Simulation summary

Formula; System; Method; Remark; Average segregation energy per solute atom, referenced to the solute's most stable site in bulk Cu (negative = bound) [eV]
C segregated to the Σ75 (3 -4 0)/(2 -11 10) asymmetric grain boundary (52.2°) in fcc Cu; most stable arrangement found, 2.09 solute atoms per nm²; GGA-PBEsol; "not checked against measurements; may depend on the cell's size"; -1.28